1. amorphous Ga-Zn mixed oxide with a molar Ga-to-Zn ratio of 1:5, Zn atom (bonded to 4 O; 3.63 Å from the defect) at an O vacancy holding two H (charge 0; as two H on metals; the missing O was bonded to 1 Ga and 3 Zn; nearest metals Ga at 1.6 Å, Zn at 2.1 Å, Zn at 2.2 Å, Zn at 3.0 Å and Zn at 3.5 Å): LAK on r2SCAN geometries (remark: such values missed their lab check; a learned potential made the glass; includes a lasting rearrangement of the glass) ⁶⁷Zn quadrupole coupling constant (C_Q) 25.7 MHz